First-principles data

bare NiAl (110) substrate, O atom (bonded to 2 H, and to Al of the surface) of intact adsorbed H2O, coverage 1.08 per nm² | r²SCAN+rVV10 | bonded O–H distance: 0.97 Å | interatomic distance of the O-Al bond (adsorbate to substrate): 2.04 Å | height above the topmost non-hydrogen atom of the adsorbate-free surface: 2.2 Å
InGaZnO4 (P2/m), vacancy of Ga next to interstitial H, Ga and Zn ordered in rows, charge -2, atom: O with 1 Ga at 1.81 Å and 2 Zn at 1.90 to 2.02 Å, 2.1 Å from the defect | HSE06 ΔSCF on r²SCAN geometries (remark: such values missed their lab check) | O 1s binding energy shift with respect to the corresponding site in the pristine bulk: -1.83 eV | O 1s BE shift referenced to the mean over O sites in the pristine host: -1.56 eV
the reaction CH2C* → CH2* + C* on Al-terminated Al3Ti(110) | RPBE//rev-vdW-DF2 (remark: the saddle has no imaginary mode on a rigid slab) | activation barrier relative to the adsorbed reactant: 1.62 eV
P42/nmc-phase ZrO₂ whose cation sites are 6.25% Al and whose O sites are 1.56% vacant, the vacancies compensating the dopant, clamped to the polar phase's (001) plane at -1% biaxial strain, in its own lowest orientation, one quasi-random Zr30Al2O63 cell | GGA-PBEsol (remark: the same calculation in r2SCAN+rVV10 missed its lab check) | mean static relative permittivity at constant strain: 40.1 | static permittivity normal to the film at fixed strain, with its fourfold axis in the film's plane: 51.4 | lowest principal static dielectric constant at constant strain: 20.3 | intermediate principal clamped static permittivity ε^S: 48.6 | ε_max^S (static, largest principal value): 51.5
4H-SiC (P63mc), C on Si's site next to interstitial C, 4H polytype, charge +1, Cs symmetry, atom: the other of the defect's two C, with 3 C as neighbours | r²SCAN | largest eigenvalue of the on-site force-constant matrix (all other atoms held fixed): 53.9 eV/Å² | on-site IFC (intermediate axis, other atoms fixed): 35.5 eV/Å² | on-site force constant along the softest direction (all other atoms fixed): 20.8 eV/Å²
alpha-quartz SiO₂, Cu_Si center, charge 0, spin 3/2, about C2 symmetry, nucleus: Cu with 4 O at 1.78 to 1.79 Å, part of the defect and with the most spin | DD-PBE0 on HSE06 geometries (remark: transition-metal guests' couplings missed their lab check; much of the isotropic part may be the PAW potential's error; the orbital term is left out, and may be large) | A_iso(⁶³Cu): -373 MHz
Mo(110) with half a monolayer of O adsorbed at three-fold hollows in a (2×1) pattern, C atom (bonded to 3 H and Al; one of 2 alike) of intact adsorbed AlMe2(OiPr), coverage 0.89 per nm² | r²SCAN on r²SCAN+rVV10 geometries (remark: at best metastable, as a reacted form is lower) | atoms-in-molecules (AIM) charge on C in the ground state: -0.75 e
HCHO adsorbed on the silicon-terminated (021) face of the C49 polymorph of TiSi₂ (a axis shortest, b axis longest) | rev-vdW-DF2 (remark: the surface itself rearranges) | ΔZPE of adsorption: 0.11 eV | net adsorbate charge (Bader partitioning of the electron density): -1.20 e | adsorption-induced work function shift Δφ for a surface area of 1.36 nm² per adsorbate: -0.24 eV | maximum harmonic vibrational wavenumber of the adsorbate: 2987 cm-1
amorphous In-Ga-Zn oxide (In:Ga:Zn = 2:1:1), In atom (bonded to 4 O; to 5 O without the defect; 2.68 Å from the defect) at an O vacancy (charge 0; the missing O was bonded to 4 In; nearest metals In at 1.7 Å, In at 1.9 Å, In at 2.4 Å, In at 2.7 Å and In at 3.6 Å) | r²SCAN (remark: such values missed their lab check, which had only other elements; a learned potential made the glass) | C_Q(¹¹⁵In): -242 MHz | asymmetry parameter η of the electric field gradient tensor: 0.25
gaseous Ge(CF3), name: (trifluoromethyl)germanium | ωB97M-V//ωB97X-D3(BJ) | lowest-energy spin multiplicity: 2
initially unpassivated platinum (110) surface with chlorine adsorbed to an areal density of 13.8 atoms/nm², reaction Cl(g) → Cl(surface), 0.87 nm² cell | r²SCAN+rVV10 (remark: this method missed its lab check; a rebuilt layer, which a real surface needn't reach; its electronic state is in doubt; r2SCAN+rVV10's magnetism here may be an artefact) | average reaction energy from zero to this coverage: -2.73 eV
diamond cubic Si (Fd3̄m), N_Si–Nᵢ center, charge 0 | r²SCAN (remark: such values missed their lab check; one k-point can split like atoms by about 0.3 eV; the frozen core may make Si's shifts 10 to 20% too large) | initial-state Si 2p BE shift vs. the perfect crystal (avg. of 2 atoms, 4.0 Å from defect center): -0.17 eV | silicon 2p initial-state core-level shift (CLS) in binding energy with respect to the pristine crystal, for the one atom with the lower value among 2 inequivalent types 4.7 Å from the center of the defect: 0.02 eV | initial-state Si 2p core-level binding energy shift relative to the pristine crystal for an atom 4.7 Å from the defect center (higher value of 2 inequivalent site types at that distance): 0.20 eV | initial-state Si 2p BE shift vs. the perfect crystal (avg. of 2 atoms, 4.9 Å from defect center): -0.08 eV
the reaction SiH* → H* + Si* on Sc/Si-terminated ScSi(010) (axes c < a < b) | RPBE//rev-vdW-DF2 (remark: the program warned about an electronic state) | activation barrier relative to the adsorbed reactant: 0.41 eV
gas-phase ion-pair dissociation e⁻ + HNiPr₂ → (CH₃)₂CHNHCH(CH₂)CH₃⁺ (rearranged) + H⁻ + e⁻, parent molecule: diisopropylamine | r²SCAN-D4//ωB97X-D3(BJ) (remark: not checked against measurements) | thermodynamic threshold (T = 0 K): 7.79 eV
CoSi₂(111) without adsorbates, its outer trilayer consisting of one Co plane between two Si planes, surface Si atom (bonded to 3 Co and 3 Si, and to C of the adsorbate; 0.1 Å below the adsorbate-free surface's top heavy atom) beside intact adsorbed Pt(MeCp)Me3, coverage 0.91 per nm² | PBEsol ΔSCF on r²SCAN+rVV10 geometries (remark: its lab check passed, but had no case like this) | silicon 2p3/2 electron binding energy below the Fermi level after calibration against a single experimental peak: 99.36 eV | binding energy offset of the silicon 2p3/2 photoemission peak from the substrate's own peak: -0.21 eV
Ge-Si bond breaking by HF(aq) in SiGe modeled as a GeH(SiH₃)(OH)-SiH₃ cluster, 3 further explicit waters, etchant at 1 mol/L, associative path | ωB97M-V/SMD//B3LYP-D4 (remark: this method missed its lab check; ωB97M-V's barriers for Ge and SiGe are far above those from measured etch rates) | ΔG‡ component at 25 °C from the electronic energy in vacuum: 141.0 kJ mol⁻¹ | continuum solvation correction ΔΔG_solv to the free-energy barrier at 25 °C: -22.7 kJ mol⁻¹ | contribution of the zero-point energy change to the free energy of activation at 25 °C: -10.5 kJ mol⁻¹ | thermal enthalpy part of the Gibbs energy barrier at 25 °C: 0.8 kJ mol⁻¹ | -TΔS term in the Gibbs free energy barrier at 25 °C: 47.9 kJ mol⁻¹
cyclo[C(CH₂CH₃)(SiCl₂)CHCHCHCH]* on Si-terminated IrSi(011) (lattice axes b < a < c) | rev-vdW-DF2 (remark: this method missed its lab check) | formation energy ΔEf with respect to gaseous CH₄, SiH₄, HCl and H₂: 2.40 eV
amorphous In-Ga-Zn oxide (In:Ga:Zn = 1:2:1), O atom (neighbours In at 2.07 Å (which has 6 O), In at 2.09 Å (6 O), In at 2.12 Å (5 O)), defect-free, quenched sample 1, 1 eV broadening, energy scale calibrated to ZnO's measured peak | LAK with a full core hole on r²SCAN geometries (remark: such values missed their lab check; a learned potential made the glass) | photon energy at which the O K-edge absorption cross section first reaches 0.25 Mb: 531.56 eV | absorption-weighted mean photon energy ⟨E⟩ at the O K edge from 528 to 548 eV: 538.28 eV | O K-edge XAS peak position (1st of 3 peaks): 533.8 eV | O K-edge absorption peak energy (2nd of 3 peaks): 536.7 eV | position of the 3rd of 3 oxygen K-edge X-ray absorption peaks: 547.0 eV
HCl adspecies on the Si termination of tetragonal MoSi₂(112) | rev-vdW-DF2 (remark: this method missed its lab check) | binding energy to the surface (negative if bound): -0.27 eV
wurtzite GaN (P6₃mc), Mo_Ga center, net spin 0 μB at charge +3 and 1 μB at charge +2 | HISS (remark: such values missed their lab check) | E_rel (q = +3, from the q = +2 geometry): 0.71 eV | electron–phonon coupling strength (Huang–Rhys factor) in charge state +3, from the geometry of charge state +2: 12 | effective phonon energy at charge +3, +3/+2 configuration coordinate: 54 meV | E_rel (q = +2, from the q = +3 geometry): 0.73 eV | electron–phonon coupling strength (Huang–Rhys factor) in charge state +2, from the geometry of charge state +3: 13 | effective phonon energy at charge +2, +3/+2 configuration coordinate: 53 meV
bare Ru(0001), reaction Ru(dmbd)(CO)3 → C9H9O3Ru* + H* (by C-H scission; Ru(dmbd)(CO)3 = tricarbonyl(2,3-dimethylbutadiene)ruthenium) at a full inhibitor layer of 3-hexyne (bound by hexyne → C6H9* + ½ H2; 3.2 per nm²), less one molecule per cell,, 1.57 nm² cell | r²SCAN+rVV10 (remark: not checked against measurements; a product has no bond to the surface, and might desorb) | ΔE_rxn (separated reactants → adsorbed products): 0.60 eV
amorphous HfO2 with 6.7 OH per nm², surface Hf atom (bonded to 6 O, and to F of the adsorbate; 3.1 Å below the adsorbate-free surface's top heavy atom) beside intact adsorbed MoF6, coverage 0.84 per nm² | HSE06 ΔSCF on r²SCAN+rVV10 geometries (remark: its lab check passed, but had no case like this; one small patch, and a learned potential made the glass; partly dissociated, with a bond stretched by over 18%; a bond of the surface opens; less sure for a transition metal in a compound) | binding energy offset of the hafnium 4f7/2 photoemission peak from the substrate's own peak: 0.77 eV
bare W(110), reaction WCl5 → WCl4* + Cl* at a full inhibitor layer of butanethiol (bound by BuSH → C4H9* + S* + ½ H2; 2.7 per nm²), 1.48 nm² cell, gas at 10 Pa | transition-state theory on rev-vdW-DF2//r²SCAN+rVV10 (remark: not checked against measurements; from a constrained structure, not a true saddle; the inhibitors move aside, over an unknown barrier; the rate leaves out the wait in a deeper state, so may be far too fast; the top may be a constrained point on the way into the layer; with estimated vibrations) | decadic logarithm of the reverse reaction rate constant, k in s⁻¹, at 400 °C: 1.5
w-InN, Fe_In center | HSE (remark: this method missed its lab check) | only thermodynamically stable charge state: 0.00 e
reaction 13 NiSi2(s) + Ni(acac)2(g) → 14 NiSi(s) + 2 SiO2(s) + 10 SiC(s) + 7 H2(g), acac: acetylacetonate | r²SCAN+rVV10//rev-vdW-DF2 (remark: this method missed its lab check, putting depositions too far uphill) | electronic reaction energy ΔEr: -15.16 eV | free energy of reaction, ΔGr, at 200 °C and a partial pressure of 1 bar for each gas: -18.76 eV | free energy of reaction, ΔGr, at 300 °C and a partial pressure of 1 bar for each gas: -19.19 eV | free energy of reaction, ΔGr, at 400 °C and a partial pressure of 1 bar for each gas: -19.63 eV
the gas-phase dissociative ionization e⁻ + POF → PO⁺ + F + 2 e⁻ | CCSD(T)//ωB97X-D3(BJ) (remark: not checked against measurements) | thermodynamic threshold (T = 0 K): 13.94 eV
beta-Si3N4 (P63/m), Si on N's site next to interstitial H, charge +1, spin 1/2, on the N site with 3 Si at a mean 1.74 Å, about Cs symmetry, nucleus: Si with 4 N at 1.68 to 1.97 Å and 1 Si at 2.36 Å, 2.36 Å from the atom with the most spin | r²SCAN on HSE06 geometries (remark: this charge is never the stable one) | integrated spin magnetization in the atom's Voronoi volume: 0.124 electrons
Be-doped InAs (F-43m, 6.25% of In sites substituted, 1.1×10²¹ cm⁻³), periodic array of neutral dopants, at the undoped r2SCAN+rVV10 lattice, no spin-orbit coupling | LAK on r²SCAN geometries (remark: not checked against measurements) | hole Fermi energy (Ev − EF) with the acceptors replaced by host atoms and their holes compensated by jellium: 0.271 eV
gaseous SiFClI2, name: chlorofluorodiiodosilane | binary-encounter-Bethe (BEB) theory on Hartree-Fock orbitals with an ωB97M-V threshold (remark: not checked against measurements) | σ_ion (total, electron impact, 70 eV): 15.6 Å² | σ_ion (total, electron impact, 100 eV): 14.7 Å² | σ_ion (total, electron impact, 200 eV): 11.2 Å² | σ_ion (total, electron impact, 500 eV): 6.38 Å² | σ_ion (total, electron impact, 1000 eV): 3.82 Å²
hydroxylated α-Al2O3(0001), with 15.3 bridging OH per nm², band of the bend of OH bonded to two Al (one mode per cell) at the reacting site after the step O-MoF5* + H2O → O-MoF4(OH)* + HF (earlier: MoF6 binds at O-H and loses F as HF), 1.4 nm² cell | r²SCAN+rVV10 (remark: such values missed their lab check in r2SCAN+rVV10; the product may have lower forms; less sure, as it couples to atoms that were held) | ω_harm: 943 cm-1 | harmonic frequency with H replaced by D: 732 cm-1
tetragonal yttrium ruthenium silicide (YRu₂Si₂) (I4/mmm), (100) top surface, current in that plane and perpendicular to [010], single crystal with fully diffuse surfaces | r²SCAN + a Boltzmann size-effect model (remark: not checked against measurements; its bulk resistivity comes from a calculation that missed its lab check) | resistivity of a 5 nm wide square wire at 295 K: 28.5 uOhm cm | resistivity of a 10 nm wide square wire at 295 K: 19.3 uOhm cm | resistivity of a 20 nm wide square wire at 295 K: 14.9 uOhm cm
first intermediate in the aqueous cleavage of the Ge-H bond of Ge(GeH3)2(OH)-H (a cluster model of germanium) by OH⁻, 3 further explicit waters, etchant at 1 mol/L, associative path; at this point: adduct | ωB97M-V/SMD//B3LYP-D4 | Wiberg index of the scissile Ge–H bond to the leaving group: 0.93 | IAO partial charge of the central Ge: 0.58 e | leaving-hydrogen IAO charge: -0.11 e